Computed values

Q: What does hybrid DFT (HSE06) give for a substitutional La impurity at the Zr site (La(Zr)) in monoclinic zirconia [P2₁/c, no. 14] (charge +2, spin 3/2, about C1 symmetry, nucleus: Zr with 7 O at 2.01 to 2.35 Å, 6.66 Å from the atom with the most spin) (remark: a lower, rearranged state exists; the isotropic part is numerically unsure by about 3 MHz; the isotropic part lacks core polarization)?
A: The ⁹¹Zr isotropic hyperfine coupling constant is 5.07 MHz.